Bi2 Sb2 Se1 Te5, two-dimensional crystal, +1.5% uniaxial strain along a shortest lattice vector by PBEsol → ionization potential 5.21 eV
tin(IV) oxide, two-dimensional crystal by optB88-vdW → ionization potential 8.87 eV
InSbTe3, sheet, +3.2% biaxial strain in its plane by MS2 (remark: doubtful) → ionization potential 5.55 eV
Mo1 S1 Se1, two-dimensional crystal by r²SCAN (remark: doubtful) → ionization potential 5.47 eV